First-principles data

Compound & System & Method & Remark & Result \\
\hline
bare Ge(111)-(2×2) with adatoms and rest atoms, with adsorbed HF & not dissociated, surface concentration 0.60E14 cm-2 & r²SCAN+rVV10 & - & deformation energy of the surface 0.02 eV; deformation energy of the adsorbate 0.02 eV; interaction energy of the deformed adsorbate and surface -0.36 eV; nonlocal dispersion term of the adsorption energy -0.05 eV; zero-point energy change on adsorption 0.04 eV; highest harmonic wavenumber of the adsorbate 3481 cm-1 \\
atomic N adsorbed on bare Si0.5Ge0.5(100), with buckled dimers (p(2×2)) & coverage 0.82 per nm² & r²SCAN+rVV10 & the gap nearly closes, so it's sensitive to the cell and method; one random arrangement of the alloy; a bond of the surface opens & deformation energy of the surface 1.23 eV; interaction energy of the deformed adsorbate and surface -6.42 eV; nonlocal dispersion term of the adsorption energy -0.11 eV; zero-point energy change on adsorption 0.11 eV; highest harmonic wavenumber of the adsorbate 1006 cm-1 \\
SnCl₄ on Si(100)-(2×1) bearing an OH–H pair on every dimer in the same-side (non-alternating) arrangement along the row & not dissociated, surface concentration 0.85E14 cm-2 & r²SCAN+rVV10 & at best metastable, as a reacted form is lower in r2SCAN+rVV10 & deformation energy of the surface 0.22 eV; deformation energy of the adsorbate 0.49 eV; interaction energy of the deformed adsorbate and surface -1.54 eV; nonlocal dispersion term of the adsorption energy -0.40 eV; zero-point energy change on adsorption 0.02 eV; highest harmonic wavenumber of the adsorbate 381 cm-1 \\
HfCp2Cl2 adsorbed on amorphous SiO2 with 4.1 Si-CH3 per nm² & not dissociated, surface concentration 0.69E14 cm-2 & r²SCAN+rVV10 & one small patch, and a learned potential made the glass & deformation energy of the surface 0.01 eV; deformation energy of the adsorbate 0.01 eV; interaction energy of the deformed adsorbate and surface -0.71 eV; nonlocal dispersion term of the adsorption energy -0.40 eV \\
H₂S/AlN(101̄0)-(NH₂,H) with one NH₂ on every top Al and one H on every top N & not dissociated, surface concentration 1.08E14 cm-2 & r²SCAN+rVV10 & at best metastable, as a reacted form is lower in r2SCAN+rVV10 & deformation energy of the surface 0.03 eV; deformation energy of the adsorbate 0.01 eV; interaction energy of the deformed adsorbate and surface -0.40 eV; nonlocal dispersion term of the adsorption energy -0.13 eV; zero-point energy change on adsorption 0.05 eV; highest harmonic wavenumber of the adsorbate 2675 cm-1 \\
EtSH adsorbed on bare bixbyite Y2O3(111) & coverage 0.52 per nm², intact & r²SCAN+rVV10 & at best metastable, as a reacted form is lower in r2SCAN+rVV10 & deformation energy of the surface 0.06 eV; deformation energy of the adsorbate 0.03 eV; interaction energy of the deformed adsorbate and surface -1.17 eV; nonlocal dispersion term of the adsorption energy -0.27 eV \\
atomic Cl adsorbed on hydroxylated monoclinic ZrO2(-111), with 4.5 bridging OH per nm² & coverage 0.75 per nm² & r²SCAN+rVV10 & - & deformation energy of the surface 1.91 eV; interaction energy of the deformed adsorbate and surface -3.50 eV; nonlocal dispersion term of the adsorption energy -0.16 eV; zero-point energy change on adsorption 0.03 eV; highest harmonic wavenumber of the adsorbate 261 cm-1 \\
GaMe3 adsorbed on amorphous HfO2 with 6.7 F per nm² & coverage 0.84 per nm², intact & r²SCAN+rVV10 & one small patch, and a learned potential made the glass; the surface is metastable, as it has a lower form & deformation energy of the surface 0.26 eV; deformation energy of the adsorbate 0.43 eV; interaction energy of the deformed adsorbate and surface -1.96 eV; nonlocal dispersion term of the adsorption energy -0.52 eV \\
adsorbed MoOCl₄ on a bare α-Al₂O₃ (0001) surface & not dissociated, surface concentration 0.73E14 cm-2 & r²SCAN+rVV10 & partly dissociated, with a bond stretched by over 18%; a bond of the surface opens & deformation energy of the surface 4.97 eV; deformation energy of the adsorbate 3.29 eV; interaction energy of the deformed adsorbate and surface -11.08 eV; nonlocal dispersion term of the adsorption energy -0.47 eV; zero-point energy change on adsorption 0.04 eV; highest harmonic wavenumber of the adsorbate 903 cm-1 \\
MoCl₅ on clean Mo(110) & not dissociated, surface concentration 0.89E14 cm-2 & r²SCAN+rVV10 & at best metastable, as a reacted form is lower in r2SCAN+rVV10 & deformation energy of the surface 0.27 eV; deformation energy of the adsorbate 2.97 eV; interaction energy of the deformed adsorbate and surface -10.02 eV; nonlocal dispersion term of the adsorption energy -0.87 eV; zero-point energy change on adsorption 0.01 eV; highest harmonic wavenumber of the adsorbate 328 cm-1 \\
HfCp(NMe2)3 adsorbed on a free monolayer of MoS2 & not dissociated, surface concentration 0.72E14 cm-2 & r²SCAN+rVV10 & - & deformation energy of the surface 0.00 eV; deformation energy of the adsorbate 0.04 eV; interaction energy of the deformed adsorbate and surface -0.78 eV; nonlocal dispersion term of the adsorption energy -0.63 eV \\
1,2,4-triazole adsorbed on bare Co(0001) & coverage 1.19 per nm², intact & r²SCAN+rVV10 & - & deformation energy of the surface 0.13 eV; deformation energy of the adsorbate 0.03 eV; interaction energy of the deformed adsorbate and surface -1.34 eV; nonlocal dispersion term of the adsorption energy -0.32 eV \\
HfCp2Cl2 adsorbed on bare θ-TaN(0001), ending in Ta & coverage 1.12 per nm², intact & r²SCAN+rVV10 & partly dissociated, with a bond stretched by over 18%; the surface is metastable, as it has a lower form; at best metastable, as a reacted form is lower in r2SCAN+rVV10 & deformation energy of the surface 0.15 eV; deformation energy of the adsorbate 5.41 eV; interaction energy of the deformed adsorbate and surface -8.88 eV; nonlocal dispersion term of the adsorption energy -0.93 eV \\
aniline adsorbed on Ir(111), with a quarter layer of O in fcc hollows (2×2) & coverage 0.98 per nm², intact & r²SCAN+rVV10 & a bond of the surface opens & deformation energy of the surface 2.69 eV; deformation energy of the adsorbate 3.31 eV; interaction energy of the deformed adsorbate and surface -8.13 eV; nonlocal dispersion term of the adsorption energy -0.91 eV \\
NF₃ on the clean rutile TiO₂(110) surface & not dissociated, surface concentration 0.87E14 cm-2 & r²SCAN+rVV10 & - & deformation energy of the surface 0.03 eV; deformation energy of the adsorbate 0.02 eV; interaction energy of the deformed adsorbate and surface -0.55 eV; nonlocal dispersion term of the adsorption energy -0.23 eV; zero-point energy change on adsorption 0.04 eV; highest harmonic wavenumber of the adsorbate 1078 cm-1 \\
EtSH adsorbed on TiN(111), with a full layer of O in the places of the next N & not dissociated, surface concentration 1.08E14 cm-2 & r²SCAN+rVV10 & an idealized termination & deformation energy of the surface 0.56 eV; deformation energy of the adsorbate 0.03 eV; interaction energy of the deformed adsorbate and surface -1.05 eV; nonlocal dispersion term of the adsorption energy -0.30 eV \\
Si₂H₆ adsorbed on 4H-SiC(0001) with monolayer H termination of the top Si atoms & not dissociated, surface concentration 1.02E14 cm-2 & r²SCAN+rVV10 & - & deformation energy of the surface 0.00 eV; deformation energy of the adsorbate 0.00 eV; interaction energy of the deformed adsorbate and surface -0.19 eV; nonlocal dispersion term of the adsorption energy -0.17 eV \\
HBr on clean Cu(111) & not dissociated, surface concentration 1.14E14 cm-2 & r²SCAN+rVV10 & at best metastable, as a reacted form is lower in r2SCAN+rVV10 & deformation energy of the surface 0.01 eV; deformation energy of the adsorbate 0.00 eV; interaction energy of the deformed adsorbate and surface -0.32 eV; nonlocal dispersion term of the adsorption energy -0.18 eV; zero-point energy change on adsorption 0.00 eV; highest harmonic wavenumber of the adsorbate 2471 cm-1 \\
hexafluorobutadiene adsorbed on Ru(0001), with a quarter layer of O in hcp hollows (2×2) & not dissociated, surface concentration 0.99E14 cm-2 & r²SCAN+rVV10 & at best metastable, as a reacted form is lower in r2SCAN+rVV10; a bond of the surface opens & deformation energy of the surface 1.64 eV; deformation energy of the adsorbate 4.35 eV; interaction energy of the deformed adsorbate and surface -8.31 eV; nonlocal dispersion term of the adsorption energy -0.75 eV \\
SiMe3F adsorbed on bare Rh(111) & coverage 1.01 per nm², intact & r²SCAN+rVV10 & - & deformation energy of the surface 0.01 eV; deformation energy of the adsorbate 0.02 eV; interaction energy of the deformed adsorbate and surface -0.68 eV; nonlocal dispersion term of the adsorption energy -0.42 eV \\
H2O2 adsorbed on bare C54-TiSi2(001) & coverage 0.64 per nm², intact & r²SCAN+rVV10 & the thin slab distorts; the surface is metastable, as it has a lower form; at best metastable, as a reacted form is lower in r2SCAN+rVV10 & deformation energy of the surface 0.04 eV; deformation energy of the adsorbate 0.04 eV; interaction energy of the deformed adsorbate and surface -1.26 eV; nonlocal dispersion term of the adsorption energy -0.16 eV; zero-point energy change on adsorption 0.01 eV; highest harmonic wavenumber of the adsorbate 3642 cm-1 \\
BF3 adsorbed on a free sheet of graphene & coverage 0.77 per nm², intact & r²SCAN+rVV10 & - & deformation energy of the surface 0.00 eV; deformation energy of the adsorbate 0.00 eV; interaction energy of the deformed adsorbate and surface -0.27 eV; nonlocal dispersion term of the adsorption energy -0.15 eV; zero-point energy change on adsorption 0.01 eV; highest harmonic wavenumber of the adsorbate 1445 cm-1 \\
PH3 adsorbed on β-Si3N4(0001) with 6.0 NH2 and 6.0 NH per nm² & coverage 0.67 per nm², intact & r²SCAN+rVV10 & - & deformation energy of the surface 0.01 eV; deformation energy of the adsorbate 0.00 eV; interaction energy of the deformed adsorbate and surface -0.26 eV; nonlocal dispersion term of the adsorption energy -0.14 eV; zero-point energy change on adsorption 0.04 eV; highest harmonic wavenumber of the adsorbate 2419 cm-1 \\
Mo(CO)₆/CoSi₂(111), clean surface, Si-Co-Si trilayer termination & not dissociated, surface concentration 0.91E14 cm-2 & r²SCAN+rVV10 & at best metastable, as a reacted form is lower in r2SCAN+rVV10 & deformation energy of the surface 0.57 eV; deformation energy of the adsorbate 2.18 eV; interaction energy of the deformed adsorbate and surface -3.39 eV; nonlocal dispersion term of the adsorption energy -0.70 eV \\